DFT results

According to PBEsol, cubic Ba2TiPbO6 (No. 225) has an E_f of -2.50 eV atom⁻¹.
According to PBE, orthorhombic MgCr2O4 (No. 36) has a lattice parameter a of 2.913 Å, a cell length b of 9.403 Å, a length of lattice vector c of 9.750 Å, a theoretical density of 4.783 g/cc and an average distance from each atom to its closest neighbor of 1.992 Å. Measurements on MgCr2O4 (spinel, Fd-3m) find a density of 4.43 g/cm³ (calculated X-ray density).